Computed values

* Rh12Ir3Fe [P4/mmm, no. 123]: PBEsol+SOC density of states within about 0.4 eV of the Fermi energy 1.248 states/eV per atom, maximum site-projected spin moment 2.903 μ_B, magnitude of the largest atomic orbital magnetic moment 0.046 μ_B
* W2CoPt4Cu [P4/mmm], neutral Pt-on-W antisite (next to 4 Cu and 8 Pt), 32-atom cell: r2SCAN density of states within about 0.4 eV of the Fermi energy 0.893 states/eV per atom, net spin magnetic moment per cell 0.000 μ_B, maximum site-projected spin moment 1.903 μ_B
* NbTi5C2N4 [P3m1, no. 156], neutral vacant Ti site (Va_Ti) (site 5 of 5), 48-site supercell: SG4 density of states within about 0.4 eV of the Fermi energy 0.323 states/eV per atom
* Ge15C [P1], neutral Ge vacancy (site 3 of 15), 32-atom cell: r2SCAN density of states within about 0.4 eV of the Fermi energy 0.169 states/eV per atom
* Sn4Hf5 [P63/mcm, no. 193], neutral Sn antisite on the Hf site (Sn_Hf) (14-fold site), 36-site supercell: HSE06 density of states within about 0.4 eV of the Fermi energy 0.409 states/eV per atom
* alpha′-Ag3In [Pm-3m], V substituting for Ag, 1 in 24: r2SCAN density of states within about 0.4 eV of the Fermi energy 0.360 states/eV per atom, near-E_F spin polarization 10.04 %, net spin magnetic moment per cell 2.986 μ_B, maximum site-projected spin moment 2.908 μ_B
* InZnHf4C2 [P-6m2, no. 187], Cd-on-In substitution (Cd_In), substitution level 1/4: SCAN+rVV10 density of states within about 0.4 eV of the Fermi energy 0.482 states/eV per atom
* SnW2TaS8, neutral vacant S site (Va_S) (next to 2 Sn and 1 W) in a sheet, 36-site supercell: optPBE-vdW density of states within about 0.4 eV of the Fermi energy 0.238 states/eV per atom
* RhY2Mg [P4/mmm, no. 123], In-on-Mg substitution (In_Mg), substitution level 1/8: HSEsol density of states within about 0.4 eV of the Fermi energy 0.561 states/eV per atom
* Ir5Ru4V4 [I4/m, no. 87]: PBEsol density of states within about 0.4 eV of the Fermi energy 0.919 states/eV per atom, polycrystalline shear modulus in the Voigt-Reuss-Hill approximation 156.8 GPa, E_VRH 403.1 GPa, elastic constant C11 486.8 GPa, elastic constant C12 208.7 GPa, elastic constant C13 240.8 GPa
* InRu3Zr2 [P4/mmm, no. 123]: mTASK density of states within about 0.4 eV of the Fermi energy 0.339 states/eV per atom
* Nb4Sr3O12 [Im-3, no. 204], Ta-on-Nb substitution (Ta_Nb), substitution level 1/8: vdW-DF2 density of states within about 0.4 eV of the Fermi energy 0.211 states/eV per atom
* Cs2RbTiF6 [I4/m], S substituting for F (6-fold site), 1 in 18: r2SCAN (remark: doubtful: the run may have ended in a false, metastable or unconverged electronic or spin state) density of states within about 0.4 eV of the Fermi energy 0.329 states/eV per atom, near-E_F spin polarization 58.81 %
* NiTiSi [P-62m, no. 189], Ge-on-Si substitution (Ge_Si) (next to 3 Ni and 6 Ti), substitution level 1/9: r2SCAN density of states within about 0.4 eV of the Fermi energy 0.601 states/eV per atom
* Hg2CdTe3 [F222, no. 22], Ga-on-Hg substitution (Ga_Hg), substitution level 1/10: BEEF-vdW density of states within about 0.4 eV of the Fermi energy 0.374 states/eV per atom
* BaMg2AgGe [I4mm]: HSE06 density of states within about 0.4 eV of the Fermi energy 0.366 states/eV per atom